DFT results

Formula, Space group, System, Theory, Remark, Isotropic hyperfine coupling constant of ⁶⁷Zn [MHz], Axial hyperfine parameter b(⁶⁷Zn) (where A∥ = a + 2b) [MHz]
wurtzite ZnO, P63mc, "Cu on Zn's site, charge 0, spin 1/2, about Cs symmetry, nucleus: Zn with 4 O at 1.96 to 1.99 Å, 3.17 Å from the atom with the most spin, mean of 2 alike", HSE06 hybrid DFT, its structure isn't quite that of the measured centre; the isotropic part lacks core polarization, -1.52, -0.25
monoclinic IGZO, No. 10, "O-Ga pair (O(i)–Ga(Zn)), Ga and Zn ordered in rows, charge 0, spin 1/2, about C1 symmetry, nucleus: Zn with 6 O at 2.00 to 2.29 Å, 2.29 Å from the atom with the most spin", DD-PBE0 on HSE06 geometries, this charge is never the stable one; the isotropic part lacks core polarization, -10.6, 2.14